First-principles data

## niobium vanadium oxide NbVO₅ (No. 8), +3% equibiaxial strain in (001)
rev-vdW-DF2 results
remark: doubtful
electron band mass: 0.82 m0

## scheelite-type ZrGeO₄, +2.25% strain applied along the [001] axis
DFT-PBEsol results
electron band mass: 0.84 m0

## yttrium scandium indium nitride YSc₂In₂N₅ (No. 71), under biaxial strain of +1.6% in the (001) plane, other dimensions fixed
DFT-PBE results
electron band mass: 0.14 m0

## Hf₂GeSiO₈ (No. 35), shear strain of +1.8% between the [001] and [100] directions
DFT-PBEsol results
electron band mass: 0.59 m0

## titanium platinum aluminum phosphide Ti₂Pt₂AlP (No. 160)
DFT-PBEsol results
electron band mass: 0.55 m0

## stishovite (SiO₂) (No. 136)
DFT-PBE results
electron band mass: 0.42 m0
experiment: SiO2 (amorphous): electron mass = 0.5 m_e (film, tunnelling effective mass, thermally grown thin oxide, Fowler-Nordheim tunnelling)

## lanthanum scandium aluminum nitride La₂ScAlN₄ (No. 160)
WC results
remark: doubtful: the gap is so narrow that the bands may be inverted
electron band mass: 0.34 m0

## ordered InSe₀.₅S₀.₅ (No. 187)
LDA (VWN) results
remark: doubtful: the gap is so narrow that the bands may be inverted
electron band mass: 0.07 m0

## hafnium sulfide HfS₂, sheet, biaxially strained in plane by +1.5%
DFT-PBE results
electron band mass: 0.47 m0

## Ca2TiGeN4 (I-4)
DFT-PBEsol results
electron band mass: 1.02 m0

## calcium lead fluoride CaPbF₄ (No. 166)
DFT-PBE results
electron band mass: 0.58 m0

## Mg₂Ge₂N₃Cl₃ (No. 146), +3.6% equibiaxial strain in (101̄0)
DFT-PBEsol results
electron band mass: 0.35 m0